Computed values

gas-phase reaction Zn(C2H5)(acac) → Zn(C2H5)(CH3) + CH3C(O)CHCO, acac: acetylacetonate / RPBE//PBE0-D3(BJ) (remark: not checked against measurements) / reaction enthalpy at 298 K: 154.3 kJ/mol
the gas-phase reaction SiCl3(CH2CH2CH3) + Si(O)(OSiH3)2 → SiCl(OSiH3)2(OSiCl2(CH2CH2CH3)), second reactant: a molecular model of a silanone, which is an Si=O; surface modeled: silica / PBE0-D3(BJ)//ωB97X-D3(BJ) (remark: not checked against measurements) / reaction enthalpy at 298 K: -323.9 kJ/mol
gas-phase reaction WCl5 + cyclo[OSiH2OSiH2] → W(OSiH2OSiH2Cl)Cl4, second reactant: a molecular model of a siloxane ring of two Si; surface modeled: silica / PBE0-D3(BJ)//ωB97X-D3(BJ) (remark: not checked against measurements; strong spin-orbit coupling is left out) / reaction enthalpy at 298 K: -160.5 kJ/mol
gas-phase reaction Si(nBu)(OMe)3 → SiH(OMe)3 + C4H8, C4H8: 1-butene / ωB97M(2)//PBE0-D3(BJ) (remark: not checked against measurements) / reaction enthalpy at 298 K: 128.7 kJ/mol